Calculated properties

Task: estimate the PBE+D3(BJ) result for a neutral Se vacancy (next to 3 Mo) in NbMoS2Se2 [P3m1] (24-atom cell) (remark: doubtful).
Answer: electronic density of states near the Fermi level (within about 0.4 eV) 0.518 states/eV per atom